Computed values

According to ωB97M-V//ωB97X-D3(BJ), the gas-phase dissociation TiCl(OMe) → TiCl + OCH3 (remark: not checked against measurements; unsure, as CCSD(T) disagrees) has a dissociation energy at 0 K of 4.74 eV. According to ωB97M-V/C-PCM//B3LYP-D4, the aqueous cleavage of the Sn-O bond of Sn(OH)3-OZn(OH)(H2O)2 (a cluster model of an oxide of In, Ga, Zn or Sn, such as IGZO or ITO) by HF (3 additional explicit H₂O, etchant at 1 mol L⁻¹, path starting with binding of the new group at the metal center) (remark: this method missed its lab check; includes the metal's uptake of water; the metal may hold too few waters; forms with a further bridge, which can be much lower, were left out) has a ΔG of the reactant complex vs. separated reactants (25 °C) of -123.9 kJ mol⁻¹, a ΔG_TS1 relative to the sum of the isolated reactants (Sn–F bond making, T = 25 °C) of -71.6 kJ mol⁻¹, a free-energy difference at 25 °C (first intermediate, with the bond intact and a non-water entering group attached to the metal, minus separated reactants) of -149.5 kJ mol⁻¹, a ΔG‡ of TS2 (2 H transfers) measured from the separated reactants at 25 °C of -79.0 kJ mol⁻¹, a ΔG(IM2) relative to isolated reactants (bond unbroken, new metal-bound group other than H₂O, T = 25 °C) of -85.7 kJ mol⁻¹ and a Gibbs energy ΔG of the Sn–O bond-breaking transition state TS3 at 25 °C referenced to infinitely separated reactants of -84.2 kJ mol⁻¹. According to r²SCAN, H interstitial in amorphous In-Ga-Zn-O (In:Ga:Zn = 1:2:1) (charge state -1, OH group bound to Ga (1.89 Å) and In (2.31 Å) through O, H···O distance to the next O 1.6 Å) (remark: a learned potential made the glass; this method's wavenumbers just missed their lab check) has a harmonic vibrational frequency of the O-H stretch of 2948 1/cm, a R_O-H of 1.003 angstrom and a net Bader charge of H of 0.61 e. According to PBE0-D3(BJ)/SMD//B3LYP-D4, the Ge-N bond-breaking reaction in wet etching of an oxidized germanium nitride surface (modeled as the cluster Ge(OH)3-NHGe(OH)3) by aqueous HF2⁻ (explicit solvation by 3 further H2O, 1 mol dm⁻³ etchant, by an associative mechanism) (remark: this method missed its lab check) has an overall free-energy barrier ΔG‡ (25 °C, largest climb from the reactants or any earlier minimum) of 27.4 kJ mol⁻¹ and a log10 of the pseudo-first-order Eyring rate constant per bond in s⁻¹ at 25 °C and 1 mol/L etchant of 8.0. According to a mean-field microkinetic model on RPBE//rev-vdW-DF2 (worse than guessing on published processes), thermal ALD of Mo on Mo(111) from MoCl4, then NH3 (doses: 10 Pa for 2 s then 100 Pa for 10 s, with 5 s purges) (remark: this model missed its lab check; saturation is unsure, as dense layers rebuild the surface; no growth of Mo; that may be false, as this functional puts deposition too far uphill) has a net Mo gain per ALD cycle at a substrate temperature of 100 °C of 0.00 atoms/nm² and a net Mo gain per ALD cycle at a substrate temperature of 200 °C of 0.0066 atoms/nm². According to r²SCAN+rVV10//rev-vdW-DF2, H2 adsorbed on Ru(0001) precovered with 0.6 cymene per nm² (1.59 nm² cell, cymene: p-cymene) (remark: the same calculation in rev-vdW-DF2 missed its lab check on clean surfaces; it may split as it lands; the clean surface's cell may differ in width) has a coverage-induced change in adsorption energy from the clean surface (positive if weaker) of 0.05 eV. At the r²SCAN level, a Ga atom (bonded to 4 O; to 5 O without the defect; 2.03 Å from the defect) at an O vacancy (charge +2; the missing O was bonded to 1 In and 2 Ga; nearest metals In at 1.9 Å, Ga at 2.0 Å, Ga at 2.1 Å, In at 3.3 Å and In at 3.4 Å) in indium gallium oxide (amorphous, 1 In per 2 Ga) (remark: not checked against measurements; a learned potential made the glass; includes a lasting rearrangement of the glass; without the cell's charged background, about 0.2 eV higher per unit of positive charge; with the core hole its sign may differ) shows a ΔEB(Ga 1s, initial state) with respect to the pristine-film Ga average of 0.14 eV and a change in the atom's initial-state Ga 1s binding energy on introducing the defect of 0.38 eV. At the r²SCAN level, N_O in low-density a-InGaZnO4 (4.75 g/cm³) (O site originally coordinated by two Ga at 1.83 and 1.85 Å and one Zn at 1.90 Å) (remark: a learned potential made the glass; not checked against measurements, and a related check on crystals missed; one site in one model; in a larger cell the conduction band may take its electrons) shows an energy of the oxygen vacancy filling reaction with half a molecule of N2 (defect charge 0 unfilled and -1 filled, Fermi level at the conduction band minimum, negative if favoured) of 0.71 eV and an energy of the oxygen vacancy filling reaction with half a molecule of N2 (defect charge +2 unfilled and -1 filled, Fermi level at the conduction band minimum, negative if favoured) of 0.42 eV. At the PBE0-D3(BJ)//ωB97X-D3(BJ) level, dissociative attachment of an electron to an isolated BH2(AsH3) molecule to give atomic hydrogen and the rearranged anion BH(AsH3)⁻ (remark: not checked against measurements; the neutral has a lower form) shows a thermodynamic energy threshold E_thr at 0 K of 0.48 eV. According to r²SCAN with semicore states, an O atom (bonded to 1 In, 1 Ga and 2 Zn at 1.88 to 2.32 Å) in amorphous In-Ga-Zn oxide (In:Ga:Zn = 3:1:2) (defect-free, quenched sample 4) (remark: such values missed their lab check; a learned potential made the glass) has a ¹⁷O NMR quadrupolar coupling parameter C_Q of -2.48 MHz. According to rev-vdW-DF2//r²SCAN+rVV10, the etch step (*O)3SiF + H2(g) → (*O)2SiHF + *OH (H2 breaking the Si-O back bond) on α-cristobalite SiO2(101) at a single-silanol coverage of 4.9 groups/nm² (1.63 nm² surface cell) (remark: not checked against measurements) has an adsorption energy of the pre-reaction complex (negative if exothermic) of -0.07 eV, an energy change on forming the product from the separated reactants of 1.43 eV and a relative energy of the product at the best site found (separated reactants as zero) of 0.94 eV. At the r²SCAN ΔSCF level, an O-site vacancy in wurtzite beryllia (charge 0, atom: O with 4 Be at 1.64 to 1.66 Å, 2.7 Å from the defect) (remark: such values missed their lab check) shows an O 1s binding energy shift with respect to the pristine bulk of -0.08 eV, an initial-state O 1s binding-energy shift with respect to the pristine crystal of 0.05 eV and a ΔEB(O 1s) due to final-state effects (vs. the pristine host) of -0.13 eV. According to HSE06-D3(BJ)//r²SCAN+rVV10, the reaction SiH4(g) → SiH3* + H* (dissociative adsorption; SiH3 goes to the P atom and H to the Si atom) at the two atoms of one dimer (bare Si and bare P) on unpassivated, adsorbate-free Si(001) surface, 2×1 (2.36 nm² surface cell) (remark: r2SCAN+rVV10 missed its lab check on barriers; its electronic state is in doubt) has an Ea from the adsorbed state of 0.20 eV, a transition-state energy relative to the separated reactants of 0.09 eV, an energy barrier of the reverse step of 1.77 eV and an overall activation energy, largest rise from any state to a later one of 0.20 eV. According to ωB97M-V//ωB97X-D3(BJ), gaseous AlMe(NHtBu)⁻ (anion of: (tert-butylamido)(methyl)aluminium) has a 2S+1 (ground state) of 1. According to RPBE ΔSCF on r²SCAN+rVV10 geometries, an N atom (in C2H6N; bonded to 2 C, and to 2 W of the surface) of the adsorbed product of the step Ti(NMe2)4 → Ti(NMe2)3* + NMe2* on adsorbate-free W (110) facet (coverage = 0.88/nm2) (remark: its lab check passed, but had no case like this; the product may have lower forms) has an EB(N 1s) (EF = 0, calibrated to one experimental line) of 398.68 eV. At the HSE level, polar orthorhombic (Pca21) ZrO2 with Ce on 6.25% of the cation sites (stress-free, one quasi-random Zr30Ce2O64 cell, single domain, axis 1 the long one and 3 along the polarization as counted from fluorite) (remark: not checked against measurements) shows an elastic stiffness coefficient c11 (Voigt notation) of 338 GPa, an elastic stiffness coefficient c22 (Voigt notation) of 398 GPa, an elastic stiffness coefficient c33 (Voigt notation) of 392 GPa, an elastic stiffness coefficient c23 (Voigt notation) of 133 GPa, an elastic stiffness coefficient c13 (Voigt notation) of 101 GPa and an elastic stiffness coefficient c12 (Voigt notation) of 133 GPa. According to B2GP-PLYP-D3(BJ)//ωB97X-D3(BJ), the gas-phase dissociative ionization e⁻ + Si(NMe2)(OMe)3 → Si(NMe2)(OMe)2 + OCH3⁺ (rearranged) + 2 e⁻ (remark: not checked against measurements) has a thermodynamic energy threshold E_thr at 0 K of 12.42 eV. According to r²SCAN+rVV10 with PBEsol's Born charges and ε∞, perovskite SrTiO3 with 3 Ba for Sr in 4 formula units (lowest arrangement found, (111) film at 0% biaxial strain, space group Pm, pseudocubic axes a ≤ b ≤ c, single domain at 0 K and fixed strain) (remark: this method missed its lab check; for one orientation of the dopants; seems to include a switch that may be irreversible; the cell is polar, so this may be a frozen ferroelectric's response; r2SCAN+rVV10 missed a lab check of how strain shifts anatase's soft mode; omits the quantum motion that keeps real SrTiO3 non-polar) has a field-induced polarization perpendicular to the film at 1 MV/cm, for the softer field polarity of 24.84 μC/cm2 and an out-of-plane energy storage density at 1 MV/cm (softer polarity) of 4.13 J/cm³. At the ωB97M-V//PBE0-D3(BJ) level, the gas-phase reaction Sb(NHtBu)3 → Sb(NHtBu)2 + NHtBu (remark: not checked against measurements) shows a ΔH_diss(298 K) of the bond of 259.0 kJ mol⁻¹, a ΔG_rxn at 298 K and 1 bar of 198 kJ mol⁻¹, a ΔG_rxn at 500 K and 1 bar of 154 kJ mol⁻¹ and a ΔG_rxn at 700 K and 1 bar of 110 kJ mol⁻¹. According to r²SCAN+rVV10, the reaction Sn-O + HF → Sn-F + H-O of one molecule with one Sn-O bond in a-SnO2 (in the product structure for one 1.93 Å bond of the attacked SnO5 unit, selected for low transition-state energy, the leaving O bridging 2 Sn at an angle of 141°) (remark: a learned potential made the glass; other bonds change too; the molecule falls apart with no barrier; the attacked bond doesn't fully break) has a Sn–O distance (attacked atom to leaving atom) of 2.08 angstrom, a distance of the molecule's fluorine atom from the attacked tin atom of 2.02 angstrom, a distance of the transferred hydrogen atom from the molecule's fluorine atom of 2.98 angstrom and a d(O_leaving–H_transferred) of 1.02 angstrom. At the r²SCAN+rVV10 level, wurtzite-structure GaN with an overall cation-site Sc fraction of 25% and the dopants filling adjacent cation layers along c in turn (no external stress, supercell composition Ga36Sc12N48) shows an a lattice parameter of 3.251 angstrom and a unit-cell parameter c of 5.266 angstrom. According to ωB97M-V//ωB97X-D3(BJ), gaseous Mo(CH2CHCH2)Cp(CO) has a multiplicity of the electronic ground state of 1. According to scalar-relativistic r²SCAN, an isolated Rb⁰–Rh⁰ atom pair (most stable electronic state found, plus sign indicates excess positive charge on the Rh side) has a dipole moment μ at an interatomic distance of 0.3 Å of -2.66 D, a dipole moment μ at an interatomic distance of 0.35 Å of 4.76 D, a dipole moment μ at an interatomic distance of 0.4 Å of -0.31 D, a dipole moment μ at an interatomic distance of 0.45 Å of 0.24 D, a dipole moment μ at an interatomic distance of 0.5 Å of -0.05 D and a dipole moment μ at an interatomic distance of 0.6 Å of 0.71 D. According to r²SCAN, an O atom (bonded to 2 In and 2 Zn at 1.90 to 2.24 Å) in a-InGaZnO (In:Ga:Zn = 5:1:6) (undefected host, quenched structure no. 4) (remark: such values missed their lab check; a learned potential made the glass) has a ¹⁷O NMR quadrupolar coupling parameter C_Q of 3.94 MHz and an asymmetry ηQ of the quadrupole coupling tensor of 0.79.